Simulation summary

the gas-phase oxidative addition TaHCp2 + HI → TaH2Cp2I by ωB97X-D3(BJ) -> Hirshfeld charge on Ta in the product 0.31 e